DFT results

cubic MgTi3N [Pm-3m] by GGA-PBEsol -> E_f -0.81 eV/atom
triclinic Sn4SiCGe4 [P1] by GGA-PBEsol -> volume 23.7 Å³/atom